DFT results

* antiparallel bilayer of CdI2-type PbCl2 with its upper layer shifted 5/12 of the cell's long diagonal from AbC CbA stacking, sites lettered from the bottom, anions in capitals, AbC AcB is at 1/3: r2SCAN+rVV10 (remark: not checked against measurements) energy relative to AbC AcB stacking 17.38 meV per unit cell, interlayer spacing between the facing atomic planes 2.812 Å, electrostatic potential step (vacuum above minus below) -58.6 mV
* antiparallel bilayer made of CdCl2 lying on HfSe2, stacked midway between the AbC AcB and AbC BaC configurations, stacking notation starts at the bottom, capitals mark anions, common in-plane lattice imposed on the layers: LDA (remark: not checked against measurements) energy relative to AbC AcB stacking 17.44 meV per unit cell, interlayer spacing between the facing atomic planes 3.071 Å, electrostatic potential step (vacuum above minus below) 74.4 mV